With r2SCAN+D4, we obtain for a neutral As vacancy (site 4 of 4) in trigonal ordered AlP₀.₅As₀.₅ (space group #156) (periodic cell with 64 atoms) (remark: doubtful) a total spin moment m_s of the cell of 1 Bohr magnetons. With rev-vdW-DF2, we obtain for Be substituting for Ga in 2H β-gallium selenide (6.25% Be doping) (remark: doubtful) a total spin moment m_s of the cell of 0.170 Bohr magnetons and a maximum atom-resolved spin moment of 0.013 Bohr magnetons. Calculations on Mo substituting for Ta in M-YTaO4 (space group C2/c) (25% Mo) with TASK yield a total spin moment m_s of the cell of 1 Bohr magnetons and a maximum atom-resolved spin moment of 0.858 Bohr magnetons. Calculations on a neutral Ir-on-Na antisite in NaRaIrH6 (space group F-43m) (36-atom cell) with r2SCAN yield a total spin moment m_s of the cell of 2 Bohr magnetons and a maximum atom-resolved spin moment of 1.760 Bohr magnetons. With r2SCAN, we obtain for a neutral Na vacancy in rhombohedral ordered Cs₁.₅Na₁.₅As (space group #166) (periodic cell with 32 atoms) a total spin moment m_s of the cell of 1 Bohr magnetons and a maximum atom-resolved spin moment of 0.275 Bohr magnetons. Calculations on Pb substituting for As (site 2 of 2) in Cs2As3 (space group Fmmm) (1 in 18) with r2SCAN+rVV10 yield a total spin moment m_s of the cell of 1 Bohr magnetons and a maximum atom-resolved spin moment of 0.131 Bohr magnetons. Calculations on a neutral Cd antisite on the Po site in cubic cadmium polonide (CdPo) (space group #216) (periodic cell with 32 atoms) with r2SCAN (remark: doubtful: the moment doesn't fit the electron count, so bands are partly filled on this k-mesh) yield a total spin moment m_s of the cell of 0.593 Bohr magnetons and a maximum atom-resolved spin moment of 0.061 Bohr magnetons. Calculations on a neutral Al antisite on the Sb site in orthorhombic ordered In₀.₇₅Al₀.₂₅As₀.₇₅Sb₀.₂₅ (space group #25) (periodic cell with 32 atoms) with r2SCAN+D4 (remark: doubtful: the moment doesn't fit the electron count, so bands are partly filled on this k-mesh) yield a total spin moment m_s of the cell of 1.51 Bohr magnetons and a maximum atom-resolved spin moment of 0.233 Bohr magnetons. Calculations on Co substituting for Al in tetragonal Pt₃Al (space group #127) (1/8 substitution) with optB88-vdW (remark: doubtful) yield a total spin moment m_s of the cell of 3.178 Bohr magnetons. With HSE06, we obtain for a neutral O vacancy (site 2 of 2) in monoclinic La₂NiGaO₆ (space group #12) (periodic cell with 40 atoms) (remark: doubtful) a total spin moment m_s of the cell of 4 Bohr magnetons. With MGGAC, we obtain for a neutral Ag antisite on the Ga site (site 1 of 2) in tetragonal NaAgGa₂S₄ (space group #82) (periodic cell with 32 atoms) a total spin moment m_s of the cell of 2 Bohr magnetons and a maximum atom-resolved spin moment of 0.298 Bohr magnetons. Calculations on I substituting for Te in tetragonal Cd₄MnSe₄Te (space group #82) (1/4 substitution) with HLE16 (remark: doubtful: the moment doesn't fit the electron count, so bands are partly filled on this k-mesh) yield a total spin moment m_s of the cell of 19.25 Bohr magnetons and a maximum atom-resolved spin moment of 4.497 Bohr magnetons. With PBEsol, we obtain for Al substituting for Si (site 1 of 2) in keatite (SiO2) (space group P43212) (1 in 12) a total spin moment m_s of the cell of 1 Bohr magnetons and a maximum atom-resolved spin moment of 0.136 Bohr magnetons. Calculations on Br substituting for S (site 2 of 3) in monoclinic pentavanadium octasulfide (V₅S₈) (space group #12) (1/16 substitution) with r2SCAN+D3(BJ)-ATM yield a total spin moment m_s of the cell of 19 Bohr magnetons and a maximum atom-resolved spin moment of 1.954 Bohr magnetons. Calculations on In substituting for Si in CaMoSiO5 (space group C2/c) (1 in 4) with Hartree-Fock yield a total spin moment m_s of the cell of 7 Bohr magnetons and a maximum atom-resolved spin moment of 1.373 Bohr magnetons. Calculations on a neutral Nb antisite on the Na site in cubic Na₃NbSe₄ (space group #217) (periodic cell with 32 atoms) with r2SCAN yield a total spin moment m_s of the cell of 2 Bohr magnetons and a maximum atom-resolved spin moment of 1.204 Bohr magnetons. Calculations on Co substituting for V in B-V2O5 (space group C2/c) (1 in 8) with PBEsol yield a total spin moment m_s of the cell of 2 Bohr magnetons and a maximum atom-resolved spin moment of 0.900 Bohr magnetons. Calculations on a neutral Ga antisite on the As site in monoclinic ordered GaP₀.₅As₀.₂₅Sb₀.₂₅ (space group #6) (periodic cell with 32 atoms) with r2SCAN+D4 (remark: doubtful) yield a total spin moment m_s of the cell of 0.167 Bohr magnetons and a maximum atom-resolved spin moment of 0.021 Bohr magnetons. With SCAN+rVV10, we obtain for a neutral Ga antisite on the As site in monoclinic NaGaAs (space group #12) (periodic cell with 36 atoms) (remark: doubtful) a total spin moment m_s of the cell of 0.489 Bohr magnetons and a maximum atom-resolved spin moment of 0.058 Bohr magnetons. With r2SCAN+rVV10, we obtain for a neutral Pt vacancy (site 3 of 5) in tetragonal MoCoPt₁₄ (space group #123) (periodic cell with 32 atoms) (remark: doubtful) a total spin moment m_s of the cell of 8.899 Bohr magnetons. With r2SCAN, we obtain for In substituting for Pb (site 1 of 2) in rhombohedral LiScPb₂O₆ (space group #146) (12.5% In doping) a total spin moment m_s of the cell of 1 Bohr magnetons and a maximum atom-resolved spin moment of 0.141 Bohr magnetons. With TM, we obtain for Ta substituting for La in zircon-type lanthanum vanadate (1/6 substitution) a total spin moment m_s of the cell of 2 Bohr magnetons and a maximum atom-resolved spin moment of 0.804 Bohr magnetons. With HLE17, we obtain for Mg substituting for Ni (site 3 of 3) in Ba6Ni5O15 (space group R32) (1 in 5) a total spin moment m_s of the cell of 0.000 Bohr magnetons and a maximum atom-resolved spin moment of 0.035 Bohr magnetons. Calculations on Se substituting for Br in KSrBr3 (space group R-3) (16.7% Se) with r2SCAN yield a total spin moment m_s of the cell of 1 Bohr magnetons and a maximum atom-resolved spin moment of 0.769 Bohr magnetons. With PBEsol, we obtain for Au substituting for Mg in wolframite-type MgWO4 (space group P2/c) (1 in 4) (remark: doubtful: the moment doesn't fit the electron count, so bands are partly filled on this k-mesh) a total spin moment m_s of the cell of 0.655 Bohr magnetons and a maximum atom-resolved spin moment of 0.299 Bohr magnetons. Calculations on As substituting for O (site 2 of 3) in orthorhombic magnesium oxide (MgO) (space group #72) (1/24 substitution) with LDA yield a total spin moment m_s of the cell of 1 Bohr magnetons and a maximum atom-resolved spin moment of 0.272 Bohr magnetons. With AM05, we obtain for a neutral F vacancy in a sheet of YFBr₂ (periodic cell with 36 atoms) a total spin moment m_s of the cell of 1 Bohr magnetons and a maximum atom-resolved spin moment of 0.422 Bohr magnetons. Calculations on P substituting for Ge in ZrGeO4 (space group I41/a) (1 in 10) with LDA yield a total spin moment m_s of the cell of 0.999 Bohr magnetons and a maximum atom-resolved spin moment of 0.470 Bohr magnetons. Calculations on a neutral Sc vacancy (site 4 of 4) in monoclinic YSc₄InN₆ (space group #6) (periodic cell with 24 atoms) with LDA (remark: doubtful) yield a total spin moment m_s of the cell of 0.342 Bohr magnetons and a maximum atom-resolved spin moment of 0.164 Bohr magnetons. Calculations on P substituting for S (next to 1 Ba and 5 Sr) in orthorhombic ordered Ba₀.₂₅Sr₀.₇₅S (space group #65) (1/16 substitution) with AM05 yield a total spin moment m_s of the cell of 1 Bohr magnetons and a maximum atom-resolved spin moment of 0.712 Bohr magnetons. With LDA+U, we obtain for C substituting for Ge in orthorhombic copper germanate (1/6 substitution) (remark: not the ground state) a total spin moment m_s of the cell of 6 Bohr magnetons and a maximum atom-resolved spin moment of 0.690 Bohr magnetons. Calculations on a neutral Ca antisite on the Ge site in monoclinic calcium metagermanate (CaGeO₃) (space group #15) (periodic cell with 40 atoms) with PBEsol (remark: doubtful: two programs disagree under PBEsol) yield a total spin moment m_s of the cell of 0.000 Bohr magnetons.